PBE+U predicts that Mn$_{3}$CrGeO$_{7}$ [P6$_{3}$, no. 173] has a largest spin moment on one atom of 4.500 μB.
DFT-PBE predicts that Sr$_{3}$Co$_{2}$Au$_{6}$Sn$_{3}$ [C2/m, no. 12] has a largest spin moment on one atom of 1.420 μB.
DFT-r2SCAN gives Ba$_{3}$CdV$_{2}$O$_{9}$ [P$\bar{3}$m1, no. 164] a largest spin moment on one atom of 0.000 μB.
PBE+U predicts that Gd$_{3}$Ag$_{4}$Ge$_{4}$ [Immm, no. 71] has a largest spin moment on one atom of 6.950 μB.
DFT-r2SCAN gives Li5Cr2Fe5O12 [C2] a largest spin moment on one atom of 4.090 μB.
DFT-PBE gives LaFe$_{2}$Al$_{10}$ [Cmcm, no. 63] a largest spin moment on one atom of 0.000 μB.
DFT-PBEsol gives Sr$_{2}$HfMnO$_{6}$ [P4/mmm, no. 123] (remark: not the ground state) a largest spin moment on one atom of 2.679 μB.
PBE+U gives Cs2Cr2Sb2O7 [C2/m] a largest spin moment on one atom of 2.810 μB.